DFT results

| Formula | Symmetry | System | Functional | Remark | Energy of formation [eV] |
|---|---|---|---|---|---|
| TaNbW2C4 | P3m1 | neutral W vacancy (site 1 of 2), 32-atom cell, from the pure elements | MACE-MPA-0 (machine-learned potential) | - | 2.59 |
| Na2HgO2 | I4/mmm | neutral F interstitial, 25-atom cell, from the pure elements | SevenNet-l3i5+D3(BJ) (machine-learned potential) | - | -2.13 |
| PdTa$_2$S$_3$Se$_3$ | #8 | neutral V$_{\mathrm{S}}$ (site 3 of 3), 27-atom supercell, referenced to the pure elements | LDA | doubtful: it includes the strain energy of another functional's geometry | 3.06 |
| Ga$_7$PAs$_4$Sb$_2$ | #8 | neutral As$_{\mathrm{Ga}}$ (site 5 of 7), 42-atom supercell, referenced to the pure elements | PET-OMat-S (machine-learned potential) | - | 1.73 |
| Pt3Au | C2/c | neutral Au vacancy, 32-atom cell, Pt-rich | PET-OMAD-S (machine-learned potential) | - | 0.97 |
| α-gallium sesquioxide | #167 | neutral Li$_{\mathrm{i}}$, O-rich limit, 40-atom supercell | GGA-PBEsol | - | 0.71 |
| W3MoGeSi7 | Pm | neutral Si vacancy (site 2 of 7), 24-atom cell, from the pure elements | PET-OMat-S (machine-learned potential) | - | 2.19 |
| InAlS3 | R3c | neutral Al vacancy, 30-atom cell, from the pure elements | GGA-PBE | - | 5.61 |
| alpha-Si3N4 | P31c | neutral Si vacancy (site 2 of 2), 28-atom cell, N-rich | GGA-PBE | doubtful: it includes the strain energy of another functional's geometry | 8.96 |
| ordered AlP$_{0.5}$As$_{0.5}$ | #160 | neutral V$_{\mathrm{Al}}$ (next to 3 As and 1 P), 28-atom supercell, referenced to the pure elements | LDA | doubtful: it includes the strain energy of another functional's geometry | 4.51 |
| Ga3AlSb4 | R3m | neutral Sb vacancy (site 4 of 4), 32-atom cell, from the pure elements | PET-OMat-S (machine-learned potential) | - | 2.75 |
| ordered Ge$_{0.25}$Si$_{0.75}$ | #156 | neutral Si$_{\mathrm{Ge}}$, Ge-rich limit, 36-atom supercell | LDA | doubtful: it includes the strain energy of another functional's geometry | -0.05 |